[HSE06] BaCuSn(010) surface (space group #12), 4.4 Å thin film (remark: doubtful: it includes the strain energy of another functional's geometry): surface formation energy = 0.7 J/m2
[PBEsol] BaFe2B2O7 (space group #155) (remark: not the ground state): largest local magnetic moment (spin contribution) = 3.681 μ_B